Computed values

HAlO₂ (space group Cmc2₁, orthorhombic), ε_biax = +1.6% in the (010) plane by LDA → computed band gap 5.2 eV